PBEsol run on Cd2Zn3STe4 (space group R3m) finished: enthalpy of formation = -0.4 eV per atom
TM run on As2BGa (space group P3m1) finished: volume per atom = 18 Å3/atom
LDA (VWN) run on hafnium disulfide (HfS2) (space group R-3m) (remark: doubtful: it includes the strain energy of another functional's geometry) finished: energy difference ΔE with respect to the octahedral 1T phase = 10.14 meV per atom
HSE06 run on LaSiZn3 (space group Fmm2) finished: volume per atom = 19 Å3/atom
r²SCAN run on Cd5In2S8 (space group I-4m2) finished: crystallographic density Dx = 4.511 g/cc, ⟨dNN⟩ = 2.494 Å, a-axis length = 8.222 Å, c = 11.42 Å, average nearest-neighbor distance around Cd (CN = 4) = 2.549 Å
LDA run on SbAlO2S (space group P4mm) (remark: doubtful: the cell is unstable against strain in DFT) finished: Hill-averaged shear modulus GH = 34.18 GPa, Hill Young's modulus EH = 93.64 GPa, C11 = 234.1 GPa, C12 = 133.1 GPa, C13 = 68.25 GPa, C33 = 140.1 GPa
MACE-MPA-0 (machine-learned potential) run on NiSn2 (space group Fm-3m) finished: enthalpy of formation = -0.2 eV per atom
LDA run on FeNi3 (space group I4/mmm) finished: density of electronic states g(E) within roughly 0.4 eV on either side of the Fermi level = 0.953 states/eV per atom, spin polarization near the Fermi level = -57.01 %, largest atomic spin magnetic moment = 2.885 μB [lab value: FeNi3 (Cu3Au type (L1_2), Pm-3m): ordered moment 2.97 μB (for Fe, 298 K, neutron diffraction and magnetization)]
PBEsol run on AlW (space group P4/nmm) finished: ρλ figure of merit for basal-plane transport = 10.87 10⁻¹⁶ Ω m², ρ0 × λ (∥ c) = 26.92 10⁻¹⁶ Ω m²
r²SCAN run on ZnS (space group P3m1), +3.6% shear strain between [0001] and [1-100] finished: E(ε) − E(0) = 2.399 meV per atom, shear stress τ = 1.089 GPa
PBEsol run on CsS2Sc (space group P6_3/mmc) finished: wavenumber of the lowest-lying optical phonon at the Brillouin zone centre (negative if imaginary) = 50.34 cm⁻¹, average lattice thermal conductivity at room temperature = 3.911 W m-1 K-1, lattice thermal conductivity perpendicular to the c axis at room temperature = 4.416 W m-1 K-1, κL along the c axis at room temperature = 2.902 W m-1 K-1, average lattice thermal conductivity of the isotopically pure crystal at room temperature = 3.918 W m-1 K-1, ε∞ (isotropic average) = 6.162
HSE06 run on Ag2Bi3In4Ni2Sb (space group C2) finished: enthalpy of formation = 0.0 eV per atom
r²SCAN run on ordered Ba0.5Ca0.5Mo2O4 (space group Amm2), under uniaxial strain of +1.2% in the [001] direction finished: density of electronic states g(E) within roughly 0.4 eV on either side of the Fermi level = 0.303 states/eV per atom
MACE-MPA-0 (machine-learned potential) run on NiPtSi (space group P4/nmm) finished: C44 = 28.98 GPa, VRH Poisson's ratio = 0.402, polycrystalline longitudinal sound velocity = 4.606 km/s, shear sound speed (polycrystalline) = 1.867 km/s, elastic Debye temperature θD = 268.6 K
HSE06 run on GeZn2Zr (space group P4/mmm) finished: density of electronic states g(E) within roughly 0.2 eV on either side of the Fermi level = 0.255 states/eV per atom, mean carrier speed at the Fermi energy = 8.308 10⁵ m/s, Hill-averaged shear modulus GH = 64.07 GPa, Hill Young's modulus EH = 160.4 GPa, C11 = 205.7 GPa, C12 = 76.59 GPa
r²SCAN+SOC run on CuLa2Pd (space group Fm-3m) finished: density of electronic states g(E) within roughly 0.2 eV on either side of the Fermi level = 0.865 states/eV per atom